Computed values

Task: estimate the DFT-r2SCAN result for Si3GeSn2 (Imm2).
Answer: hole mass (harmonic mean over directions) 0.119 m_e

Q: What does DFT-r2SCAN give for Ti4MoAl3 (Cm)?
A: The formation energy is -0.28 eV per atom.